DFT results

| Formula | Symmetry | Case | Method | Remark | Result |
|---|---|---|---|---|---|
| Sr2IrO5 | Pnma | neutral point defect V_Sr, 4c site (0.02, 0.25, 0.21), under Sr-rich conditions | r2SCAN | Another defect let the crystal relax to a form that is 4 meV per atom lower, so the crystal is unstable at 0 K | defect formation energy (no ionic relaxation) 9.13 eV; total magnetic moment change ΔM 0.2 μ_B |
| TlBr3 | C2/m | - | r2SCAN+rVV10 | - | theoretical VBM–CBM gap 1.72 eV |
| ordered ZnTe0.25Se0.75 | P-43m | - | r2SCAN+rVV10 | - | energy above the convex hull 20 meV/atom; atomization energy per atom 2.90 eV per atom; mass density 5.46 g/cm³; formation energy per atom including spin-orbit coupling -0.732 eV per atom |
| kappa-Al2O3 | - | point defect Li_i | r2SCAN with HSE06 band edges | - | (+/0) defect level above the top of the valence band 6.96 eV; donor ionization energy (+/0) 0.04 eV |
| MgAl2Se4 | R-3m | point defect Li_Mg | HSE06 | further charges may be stable | acceptor ionization energy (0/−) 0.39 eV; (0/−) defect level below the bottom of the conduction band 1.69 eV |
| SrMg2As2 | P-3m1 | interstitial H, in the growth that favours it most | r2SCAN+rVV10 with HSE06 band edges | - | formation energy with the Fermi level at midgap 1.58 eV |
| ZnSnAsP | I212121 | point defect As_P, at the defect's most favorable μ limit | r2SCAN with HSE06 band edges | - | formation energy with the Fermi level at midgap 0.03 eV |
| wurtzite GaAs | - | point defect V_As | HSE06 | further charges may be stable | (+/−) defect level above the top of the valence band 0.72 eV; (+/−) defect level below the bottom of the conduction band 0.63 eV; (−/3−) defect level above the top of the valence band 0.98 eV; (−/3−) defect level below the bottom of the conduction band 0.36 eV |